Simulation summary

At the DFT (r2SCAN) level, monoclinic AlPO₄ (aluminum phosphate) in No. 4 shows a stiffness matrix element C46 of -1.5 GPa.